Computed values

Within RPBE, threefold-coordinated Si atom bonded to two Si and one O, close to the HfSiO₄/Si(001) interface (0.6 Å into the Si from interface 2, the lower (001) face of Si against HfSiO4, total charge 0, reaction: Si• + HF → Si-F + H) (remark: one path at one site in one model; not checked against measurements) is found to have a reaction energy referenced to isolated reactants, with the products fully separated of 0.42 eV.
A Si dangling bond (backed by three Si, a centre of the Pb family) near the interface of SiO₂ with incorporated nitrogen on Si(001) (1.0 Å into the Si from interface 1, total charge 0, reaction: Si• + H2 → Si-H + H) was studied in HISS (remark: one path at one site in one model; the same calculation in HSE06 missed its lab check), where its reaction energy referenced to isolated reactants, with the products fully separated equals 1.25 eV.